Simulation summary

LDA+U predicts that B substituting for S in sulfur(VI) oxide (P2_1/c, no. 14) (1 in every 8 substituted) has a total magnetic moment per cell of 3 μ_B and a maximum spin magnetic moment on a single atom of 1.227 μ_B.
HISS gives layered MoLiO2 (R-3m, no. 166) an electronic density of states near the Fermi level (within about 0.4 eV) of 0.198 states/eV per atom.
r²SCAN gives Pt substituting for Ti in A15 AuTi3 (1 in every 24 substituted) a substitution energy of -1.19 eV.
r²SCAN predicts that Sn substituting for Al (next to 2 Ag and 10 Al) in AgAl7 (Fm-3m) (1 in 28) has an electronic density of states near the Fermi level (within about 0.4 eV) of 0.321 states/eV per atom.
PBEsol+U predicts that Pt substituting for vanadium in trizinc divanadate (Cmce, no. 64) (1 in every 4 substituted) has a total magnetic moment per cell of 1 μ_B and a maximum spin magnetic moment on a single atom of 0.460 μ_B.
LDA gives InV3C2 (P6_3/mmc, no. 194) an electronic density of states near the Fermi level (within about 0.4 eV) of 0.655 states/eV per atom.
PBEsol gives FeYB (P4/nmm, no. 129) an isotropic aggregate V_S of 2.918 km s⁻¹ and a Debye temperature Θ_D from the average sound velocity of 385.7 K.
HSE06 predicts that a (100) slab of TaCsSBr4 (C2, no. 5) (11.3 Å thick) has a computed minimum direct band gap of 3.227 eV.
LDA predicts that As substituting for Al in aluminium diboride (P6/mmm, no. 191) (1 in every 18 substituted) (remark: doubtful: it includes the strain energy of another functional's geometry) has a substitution energy of 3.21 eV.
r2SCAN+SOC gives a neutral C interstitial defect in MoTa7 (P-1, no. 2) (32-site supercell, μ_Ta at the Ta-rich limit) (remark: doubtful: it includes the strain energy of another functional's geometry) a formation energy E_f of -1.36 eV.
r²SCAN predicts that vanadium substituting for Fe in GaFeCaO4 (Cmcm, no. 63) (1 in every 6 substituted) (remark: doubtful: the moment doesn't fit the electron count, so bands are partly filled on this k-mesh) has a computed widest DOS gap near the Fermi level E_F of 1.172 eV and a computed electronic gap between occupied and empty levels of 0.000 eV.
r²SCAN gives a (110) slab of CuYP (I4_1md, no. 109) (5.5 Å thick) an electron affinity (EA) of 3.27 eV.
r2SCAN+D3(BJ)-ATM predicts that Se substituting for O in antiperovskite rubidium auride oxide (1 in every 7 substituted) (remark: doubtful: it includes the strain energy of another functional's geometry) has a substitution energy of 0.37 eV.
PBEsol+DMFT gives a (100) surface slab of Al8W3 (thickness ≈ 13 Å, indexed as {320} in the underlying tetragonal cell, Co substituted for the outermost Al) a long-time d-shell moment in the paramagnet (maximum over sites) of 0.734 μ_B, a largest instantaneous d-electron local moment of 1.502 μ_B and a ratio of the quasiparticle effective mass to the band mass of 1.393.
LDA gives a (010) slab of GaIn2P2As (Cm, no. 8) (10.2 Å thick) (remark: doubtful: it includes the strain energy of another functional's geometry) a surface energy per unit area of 0.78 J/m^2.
r²SCAN gives a neutral Ta vacancy (site 3 of 3) in Al2WTa5C4 (P-3m1, no. 164) (48-atom simulation cell) an avg. 1NN radial relaxation around the defect (+ outward, − inward) of 0.045 Å and a maximum host-atom displacement of 0.079 Å.